Computed values

## barium platinum silicide BaPt4Si4 in I4/m, #87, (110) face, half a plane of Ba termination above Pt
DFT (r2SCAN) results
surface energy σ: 1.11 J m-2

## strontium silicide SrSi6 in Cmcm, #63, (110) face, 2 Si termination above 2 Si and Sr
DFT (r2SCAN) results
surface energy σ: 0.77 J m-2

## zinc gallium aluminum telluride ZnGaAlTe4 in I-4, #82, (110) face, half a plane of GaTe2 termination above Te
r2SCAN+rVV10 results
surface energy σ: 0.61 J m-2

## Nb2SiSe4 in P21/c, #14, (001) face, 2 Se termination above Nb2Si
r2SCAN+rVV10 results
surface energy σ: 0.17 J m-2

## platinum telluride PtTe in R-3m, #166, (0001) face, Te termination above Pt
r2SCAN+rVV10 results
surface energy σ: 0.32 J m-2

## barium copper telluride BaCu2Te2 in Pnma, #62, (210) face, Cu termination above Cu and Ba
r2SCAN+rVV10 results
surface energy σ: 0.57 J m-2

## yttrium iridium silver carbide Y2IrAgC in P4/mmm, #123, (110) face, half a plane of Y termination above IrAgC
DFT (r2SCAN) results
surface energy σ: 1.72 J m-2

## potassium erbium telluride KErTe2 in R-3m, #166, (10-11) face, half a plane of K termination above Te
r2SCAN+rVV10 results
surface energy σ: 0.56 J m-2

## scheelite-type YVO4, (112) face, O termination above O
DFT (r2SCAN) results
surface energy σ: 1.03 J m-2

## Tm(NO3)3 in P21/c, #14, (201) face, 2 O (out of 5 O) termination above O (out of TmNO2), NO (out of N2O), N (out of N2O), Tm (out of TmNO2), 2 O (out of 5 O), O, 3 O (out of 5 O), NO2 (out of TmNO2), NO (out of N2O), N (out of N2O), TmNO (out of TmNO2), 3 O (out of 5 O) and O
r2SCAN+rVV10 results
surface energy σ: 0.27 J m-2

## Cd2OS in I-42d, #122, (110) face, Cd termination above OS
DFT (r2SCAN) results
surface energy σ: 0.63 J m-2

## Sc4PtZn2Ga intermetallic in R-3m, #166, (10-11) face, half a plane of Ga termination above Sc
DFT (r2SCAN) results
surface energy σ: 1.54 J m-2

## silver vanadium fluoride Ag2VF6 in P42/mnm, #136, (101) face, Ag termination above F
r2SCAN+U results
surface energy σ: 0.23 J m-2

## Ag2Pd(SO4)2 in P-1, #2, (001) face, O termination above AgO
DFT (r2SCAN) results
surface energy σ: 0.17 J m-2

## manganese tin antimonide MnSnSb in Fmmm, #69, (111) face, Sb termination above Mn
DFT (r2SCAN) results
surface energy σ: 0.53 J m-2

## MgTaCoIr intermetallic in F-43m, #216, (100) face, half a plane of MgTa termination above CoIr
DFT (r2SCAN) results
surface energy σ: 3.06 J m-2

## Ag2Mg2SeO6 in C2/m, #12, (13-1) face, O termination above 2 O
DFT (r2SCAN) results
surface energy σ: 0.79 J m-2

## Hg3ZrS2Cl6 in P21/c, #14, (11-1) face, Hg termination above Cl
r2SCAN+rVV10 results
surface energy σ: 0.31 J m-2

## barium magnesium germanide BaMgGe in P4/nmm, #129, (100) face, half a plane of BaMgGe termination above BaMgGe
DFT (r2SCAN) results
surface energy σ: 0.91 J m-2

## La2ZnRhO6 in P21/c, (010) surface, ending in 2 O over La
DFT (r2SCAN) results
surface energy σ: 1.31 J m-2

## sodium gallium bromide NaGaBr4 in Pnma, #62, (010) face, half a plane of Br termination above NaGaBr2
r2SCAN+rVV10 results
surface energy σ: 0.13 J m-2

## BaMgTe2O7 in Ama2, #40, (010) face, Ba termination above 2 O
DFT (r2SCAN) results
surface energy σ: 0.52 J m-2

## nickel palladium phosphide NiPdP in P-62m, #189, (10-10) face, Pd termination above P
DFT (r2SCAN) results
surface energy σ: 1.09 J m-2

## cesium cerium chloride Cs2CeCl6 in P-3m1, #164, (0001) face, Cs termination above 3 Cl
r2SCAN+rVV10 results
surface energy σ: 0.16 J m-2

## Y2NS in R-3m, #166, (10-11) face, half a plane of N termination above Y
DFT (r2SCAN) results
surface energy σ: 1.35 J m-2

## A15 Nb3Sn, (211) face, Nb termination above NbSn
DFT (r2SCAN) results
surface energy σ: 1.97 J m-2

## indium selenide InSe in I4/mmm, #139, (110) face, InSe termination above InSe
DFT (r2SCAN) results
surface energy σ: 0.24 J m-2

## strontium nickel vanadium oxide SrNi2V2O8 in I41cd, #110, (110) face, half a plane of O termination above O (out of NiV2O4), NiV2O3 (out of NiV2O4), half a plane of O, O, Sr2Ni2O2, O and 2 O
r2SCAN+U results
surface energy σ: 1.24 J m-2

## Mg4NiPt3 intermetallic in I4/mmm, #139, (001) face, half a plane of NiPt termination above 2 Mg
DFT (r2SCAN) results
surface energy σ: 1.83 J m-2

## hafnium ruthenium germanide HfRuGe in P-62m, #189, (10-10) face, Hf termination above Ge
DFT (r2SCAN) results
surface energy σ: 2.48 J m-2

## hafnium vanadium fluoride HfVF6 in C2/m, #12, (100) face, half a plane of F termination above 2 F and HfV
r2SCAN+U results
surface energy σ: 0.47 J m-2

## Sc4O in Cmce, (010) surface, ending in Sc over Sc and O
DFT (r2SCAN) results
surface energy σ: 1.31 J m-2